Compound & Space group & Theory & K_0 [GPa] \\
\hline
BeCu₂PbTe₄ & Ama2, orthorhombic & SevenNet-0 (machine-learned potential) & 45 \\